crystal; symmetry; case; theory; strain energy [meV/atom]; average in-plane normal stress (+ tensile, − compressive) [GPa]
GaAl3P2Bi2; R3m; -0.75% (0001) biaxial strain; MACE-MPA-0 (machine-learned potential); 0.842; -0.682
rock-salt zinc oxide; Fm-3m; +0.75% (110) biaxial strain; rigid-ion Morse (force field); 1.212; 2.827